[DFT-LDA] NiSi (nickel monosilicide) (Pmmn, No. 59), (110) facet, 8.8 Å film: work function = 4.93 eV; vs experimental value: NiSi (Pnma): work function 4.82 eV
[DFT (PBE)] CSiTi2 (100) surface (P21/m, No. 11), 9.3 Å film: work function = 3.50 eV
[DFT (PBEsol)] Pd (palladium), thin film exposing the (111) face, about 11 Å thick, with Au for the outermost Pd: work function = 5.35 eV
[optB88-vdW] ordered W0.5Mo0.5Te2 (Pmn21, No. 31), 2D sheet, 2 layers (remark: doubtful): work function = 4.59 eV
[DFT (PBE)] ordered In0.5Ga0.5Bi (11-20) surface (R-3m, No. 166), 8.5 Å film: work function = 4.18 eV
[r2SCAN meta-GGA] Ni3Pt, thin film exposing the (111) face, about 8 Å thick: work function = 4.83 eV
[r2SCAN+D3(BJ)] BiClInP (R3m, No. 160), 2D sheet, 2 layers (remark: doubtful): work function = 5.40 eV
[DFT-LDA] AgCrSeTe (11-20) surface (R3m, No. 160), 7.5 Å film: work function = 4.83 eV
[DFT-LDA] AsBrCuZn (R3m, No. 160), 2D sheet, 1 layer (remark: doubtful): work function = 5.26 eV
[PBE+D2] 1T-cobalt ditelluride, 2D sheet, 3 layers: work function = 4.84 eV
[DFT (PBEsol)] MnP-type palladium monosilicide (010) surface, 5.1 Å film: work function = 4.65 eV
[DFT (PBEsol)] ordered Ca0.75Sr0.25 (111) surface (Pm-3m, No. 221), 12.9 Å film: work function = 2.89 eV
[DFT (PBEsol)] MoSi2 (molybdenum disilicide), thin film exposing the (001) face, about 8 Å thick: work function = 4.46 eV
[r2SCAN meta-GGA] CNTi2V2 (100) surface (C2/m, No. 12), 6.8 Å film (remark: doubtful): work function = 3.76 eV
[DFT (PBE)] 2H-silver (0001) surface, 12.0 Å film: work function = 4.41 eV; vs experimental value: Ag (phase not stated): work function 4.6 eV (polycrystal, Richardson value with fitted prefactor, thermionic emission)
[DFT (PBEsol)] TiSi (titanium monosilicide) (Cmmm, No. 65), (010) facet, 6.2 Å film: work function = 3.66 eV